With GGA-PBEsol, we obtain for CsKAg2ZrS4 [No. 3] an average electronic part of the relative permittivity of 4.923 and a directionally averaged long-wavelength refractive index of 2.219. Calculations on Bi2STeCl2 [P3m1] (+1% uniaxial strain along [0001]) with r2SCAN+D3(BJ) (remark: without LO-TO splitting) yield a highest-frequency Γ mode without LO–TO splitting of 250 cm⁻¹. Calculations on Cu2In2STe2Se [No. 1] with r²SCAN yield a mean bond length at the Te site for 4-fold coordination of 2.700 angstrom. Calculations on V5Ir [No. 65] with GGA-PBEsol yield a near-Fermi-level density of states (DOS, window half-width ≈ 0.2 eV) of 0.772 states/eV per atom, a shear modulus (VRH average) of 90.87 GPa, a polycrystalline Young's modulus (Hill) of 241.9 GPa, a Poisson's ratio ν_H in the Hill approximation of 0.331, a speed of sound (longitudinal, polycrystalline) of 6.145 km/s and an aggregate shear-wave velocity V_S of 3.089 km/s. Calculations on HfTaNb [No. 74] with GGA-PBEsol (remark: doubtful) yield a room-temperature resistivity of 88.7 μΩ·cm. With GGA-PBEsol, we obtain for TaFeIrZn [No. 216] a near-Fermi-level density of states (DOS, window half-width ≈ 0.2 eV) of 0.213 states/eV per atom and an average Fermi velocity of 2.505 10⁵ m/s. Calculations on Zn2Sn2Bi3As [No. 5] with SG4 yield a calculated bandgap of 0.00 eV. With r2SCAN+D3(BJ), we obtain for ZrNbN2 [No. 51] a mean atomic volume of 11.2 Å^3/atom.